With LDA, we obtain for a thin film exposing the (100) face of ordered Cs0.6Rb0.4I (thickness ≈ 8 Å, indexed as {211} in the underlying cubic cell, K substituted for the outermost Cs) an electron affinity of 2.56 eV.

Calculations on the (010) surface plane of LiC2HO2 (P-1, No. 2) (film thickness 14.1 Å) with SCAN yield an electron affinity of 3.27 eV.

With HSE06, we obtain for the (100) surface of ScIn4N5 (I4/m) (3.6 Å film) (remark: doubtful) an electron affinity of 4.41 eV.

Calculations on the (100) surface plane of Ni2Ge3O8 (C2/m, No. 12) (film thickness 14.1 Å) with r²SCAN yield an electron affinity of 3.73 eV.

Calculations on an atomically thin sheet of AlB2N3 (P63/mcm, No. 193) (1-layer slab) with r²SCAN yield an electron affinity of 1.27 eV.

With HSE06, we obtain for the (100) surface of Na5HCl4 (I4/mmm) (3.9 Å film) an electron affinity of 1.54 eV.

Calculations on a neutral Hf vacancy (V_Hf) (next to 3 S and 3 Se) in a sheet of ordered HfS1.5Se0.5 (cell size N_atoms = 36) with HSEsol (remark: doubtful) yield an electron affinity of 6.69 eV.

Calculations on the (110) surface plane of BaSn2Te3 (Pmc21, No. 26) (film thickness 8.2 Å) with BEEF-vdW yield an electron affinity of 3.49 eV.

With r²SCAN+D3(BJ)-ATM, we obtain for the (010) surface of SrLaCuTe3 (P21/m) (6.6 Å film) an electron affinity of 3.28 eV.

With HSE06, we obtain for a thin film exposing the (100) face of BeZn2Te3 (slab thickness ca. 8 Å, Miller indices {110} referred to the underlying cubic lattice) an electron affinity of 2.98 eV.

Calculations on the (100) surface plane of ordered Ba0.5Sr0.5ZrO3 (I-42m, No. 121) (film thickness 11.6 Å) with PBEsol yield an electron affinity of 2.37 eV.

Calculations on the (100) surface plane of RbLi2F3 (Immm, No. 71) (film thickness 5.8 Å) with HISS yield an electron affinity of 0.74 eV.

Calculations on the (010) surface plane of InGa2P2Sb (Imm2, No. 44) (film thickness 4.1 Å) with optB88-vdW yield an electron affinity of 3.86 eV.

With r²SCAN+D3(BJ), we obtain for the (11-20) surface plane of ordered In0.25Al0.75P0.25As0.75 (P3m1, No. 156) (film thickness 4.0 Å) an electron affinity of 3.62 eV.

With MS2, we obtain for the (001) surface of rock-salt NaCl (Fm-3m) (5.6 Å film) an electron affinity of 1.33 eV. In the lab, NaCl (Fm-3m) shows an electron affinity of 0.5 eV.

Calculations on the (100) surface plane of ordered In0.6Ga0.4As0.4Sb0.6 (I-4m2, No. 119) (film thickness 6.6 Å) with HISS yield an electron affinity of 4.50 eV.

With r²SCAN+D3(BJ), we obtain for an atomically thin sheet of ordered In0.5Ga0.5Te (remark: doubtful) an electron affinity of 3.95 eV.

With HSEsol, we obtain for an atomically thin sheet of 1T-PdSe2 (P-3m1, No. 164) (1-layer slab) an electron affinity of 4.77 eV. Experiment gives PdSe2 (Pbca) an electron affinity of 4.35 eV (nanostructure, 10.5 nm thick nanosheet).

Calculations on the (010) surface plane of TaNbO5 (P21/m, No. 11) (film thickness 3.8 Å) with r²SCAN yield an electron affinity of 3.88 eV.

Calculations on the (001) surface of Cs2AgCl (Cmcm) (9.8 Å film) with AM05 yield an electron affinity of 1.10 eV.

With r²SCAN+rVV10, we obtain for the (110) surface plane of SrSn2Te3 (Pmc21, No. 26) (film thickness 8.0 Å) an electron affinity of 3.44 eV.

With rVV10, we obtain for an atomically thin sheet of InGaSe3 (C2/m, No. 12) (2 ML) an electron affinity of 5.48 eV.

Calculations on the (11-20) surface plane of Hf2PtNiSi2 (R3m, No. 160) (film thickness 10.4 Å) with TASK yield an electron affinity of 3.52 eV.

With HSE06, we obtain for the (11-20) surface plane of CsYCdBr6 (P312, No. 149) (film thickness 10.7 Å) an electron affinity of 3.19 eV.

Calculations on the (100) surface plane of Na2ZnPH (P21/m, No. 11) (film thickness 6.0 Å) with r²SCAN yield an electron affinity of 1.00 eV.

Calculations on a sheet of MgSnAt4 (C2/m) (1 layer) with LDA yield an electron affinity of 3.69 eV.

Calculations on the (110) surface plane of ordered Hg0.5Zn0.5O (I-42d, No. 122) (film thickness 5.3 Å) with PBEsol yield an electron affinity of 4.69 eV.

With PBEsol, we obtain for the (11-20) surface of AgCl (R3m) (8.4 Å film) an electron affinity of 4.82 eV. Measurements on AgCl (Fm-3m) find an electron affinity of 3 eV.

With r²SCAN+D3(BJ), we obtain for the (100) surface plane of Zn3SSeTe (Imm2, No. 44) (film thickness 10.1 Å) an electron affinity of 3.49 eV.

With r²SCAN, we obtain for the (11-20) surface plane of BaTiF6 (R-3m, No. 166) (film thickness 3.7 Å) an electron affinity of 4.02 eV.

Calculations on the (11-20) surface of wurtzite AlAs (P63mc) (18.0 Å film) with rSCAN yield an electron affinity of 3.76 eV. Measurements on AlAs (F-43m) find an electron affinity of 3.5 eV (approximate value).

With mTASK, we obtain for the (100) surface of Cd3STe2 (Imm2) (11.1 Å film) an electron affinity of 2.93 eV.